DFT results

wurtzite aluminum nitride, complex formed by a Hf dopant on an Al site and a S dopant on a N site, energetically preferred configuration in each charge state; hybrid DFT (HSE06) (remark: the pair may not be bound; not checked against measurements); relaxation volume ΔV_rel of the +2 charge state, Fermi energy at the valence band edge 20.4 Å3; Ω_rel for q = +2 with E_F at the conduction-band minimum 34.4 Å3; sensitivity of the defect formation energy to biaxial tensile strain in the (001) plane, charge state +2, electron chemical potential at the VBM -329 meV/%; dE_f/dε (uniaxial stress ∥ [100], tensile ε > 0, q = +2, E_F = E_VBM) -117 meV/%
a-In-Zn-O (cation ratio In:Zn = 1:3), In atom (bonded to 5 O; 3.81 Å from the defect) at interstitial H (charge -1; as a hydroxyl; nearest metals Zn at 2.3 Å, Zn at 2.4 Å, Zn at 2.5 Å, Zn at 2.5 Å and Zn at 2.5 Å); DFT (r2SCAN) (remark: such values missed their lab check, which had only other elements; a learned potential made the glass; it may ionize in a larger cell; metals trap two of the electrons, and in HSE06 such forms are almost never as stable as charge +1); quadrupole coupling constant C_Q of ¹¹⁵In 173 MHz; asymmetry parameter of the nuclear quadrupole interaction 0.12
amorphous indium gallium zinc oxide with an atomic ratio of In:Ga:Zn = 4:1:1, Zn atom (neighbours O at 1.87, 1.91 and 1.93 Å; nearest metal In at 3.05 Å; 1.96 Å from the defect) at an O vacancy with one H 4.2 Å away (charge 0; as H on metal; the missing O was bonded to 1 In and 2 Ga; the metals nearest to the vacant site are In at 1.9 Å, Zn at 2.0 Å, In at 2.4 Å, In at 2.5 Å and Ga at 3.4 Å); DFT (r2SCAN) (remark: a learned potential made the glass; the structure isn't a minimum in HSE06; this form is never the stable one in HSE06); integrated s spin density within the atom's PAW sphere 0.002 electrons; p-projected spin density integrated over the atomic PAW sphere 0.016 electrons; d contribution to the atomic spin moment inside the PAW sphere 0.019 electrons
zinc-blende boron phosphide, Pd interstitial; hybrid DFT (HSE06) (remark: a lower state may be missing; a further charge may be stable; this method missed its lab check); upper limit of the stable charge-state range 1 e; lower limit of the stable charge states 0.00 e
bare monoclinic HfO2(001), reacted Ta(NMe2)5 (split into C8H24N4Ta (on Hf and O) and C2H6N (on Hf)), coverage 0.95 per nm²; r²SCAN on r²SCAN+rVV10 geometries (remark: the surface is metastable, as it has a lower form; includes a rearrangement of the slab; other products may be lower); ΔE_vac (adsorbate-covered minus adsorbate-free surface) -1.28 eV
cluster of 2 Ru atoms on α-cristobalite SiO2(101) with 4.9 surface Cl per nm²; r²SCAN+rVV10 (remark: this method missed its lab check; reactions weren't searched for, so a lower one may exist); relative energy of the surface-bond-cleaving geometry versus the lowest-lying intact geometry -2.43 eV
monoclinic zirconium dioxide, complex formed by an Al dopant on a Zr site and a Cl dopant on an O site, charge -1, spin 1/2, on the O site with 3 Zr at a mean 2.09 Å, about C1 symmetry, nucleus: O with 4 Zr at 2.12 to 2.30 Å, 2.12 Å from the atom with the most spin; PBEsol on HSE06 geometries; isotropic ¹⁷O HFCC 2.03 MHz; axial component of the ¹⁷O hyperfine tensor, (A∥ − A_iso)/2 -5.49 MHz; C_Q(¹⁷O) 0.29 MHz; net unpaired spin inside the atomic Voronoi polyhedron 0.065 electrons
bare TiN(100), one impact of a neutral 50 eV Ar atom, incident along the normal, aimed at a point 0.1 Å from the highest Ti atom, on a line that passes 0.10 Å from Ti 0.2 Å below the top and 0.10 Å from N 2.2 Å below the top, slab at 0 K; PBEsol on r²SCAN geometries (remark: not checked against measurements; one trajectory, not a mean); lasting change in total energy on going from the undisturbed target and free incident particle to the relaxed target plus any departed particles at rest 12.02 eV
Bi_5 supported on CH3-passivated Si(111), every top-layer Si atom capped by a single CH3, lowest total energy among the structures sampled, no cluster-surface reaction; DFT-PBEsol (remark: the same calculation in r2SCAN+rVV10 missed its lab check); binding energy per atom relative to isolated adatoms (positive = bound) 2.23 eV; detachment energy of one atom to an isolated adatom 1.64 eV; binding energy per atom relative to free atoms (positive = bound) 2.28 eV; dissociation energy into adsorbed 3-atom and 2-atom clusters 2.60 eV
reaction Ir(EtCp)(cod)* → Ir(cyclo[CCH2CH2CHCHCH2CH2CH])(EtCp)* + H* on Ir(100), cod: 1,5-cyclooctadiene; harmonic transition-state theory on RPBE//rev-vdW-DF2; base-10 logarithm of the reactive sticking coefficient at 300 °C -13.1
carbon substituted for oxygen near the interface of amorphous Al2O3 with the (001) face of bixbyite In2O3, 2.5 Å deep in bixbyite-phase In2O3, relative to interface 1; HISS (remark: one site in one model; includes a wider rearrangement of the stack; the same calculation in HSE06 missed its lab check); thermodynamic charge transition level ε(+4/+2) above the valence-band maximum of bixbyite In2O3 2.82 eV
4H-SiC (P63mc), Ge on Si's site next to interstitial H, on the quasi-cubic site of Si, net spin 1 μB at charge 0 and 0 μB at charge -1; DFT (r2SCAN) (remark: one charge is never the lowest (negative U); the pair isn't bound at some charges; from an extrapolated curve; such barriers missed their lab check, and real ones can be far lower); classical barrier for hole capture at charge state -1 (configuration-coordinate diagram) 0.05 eV